Computed values

At the r2SCAN level, tetragonal NiSi5P4 (I-4) shows a volume of 17.8 Å³/atom.

According to r2SCAN+rVV10, monoclinic AlVO2(OH)2 (C2/m) has a bulk modulus of 130 GPa.

According to HSE06, MgSb2I2 (R-3m) has a complexity factor of the electrons in HSE06 of 17.9, an electron mass in HSE06, in the lightest direction of 0.28 mₑ, an electron mass in HSE06, in the heaviest direction of 0.79 mₑ, a least vertical distance from the electrons' band to the next, near its edge, in HSE06 of 0.46 eV, an assured complexity factor of the electrons in HSE06 of 15.0 and an assured density-of-states mass of the electrons in HSE06 of 2.17 mₑ.

At the r2SCAN with the gap of HSE06, with independent particles level, tetragonal Mg19Zn8N18 (magnesium zinc nitride) (I4/mmm) shows a film's extinction coefficient k at 193 nm of 1.16 and a film's refractive index n at 193 nm of 2.20.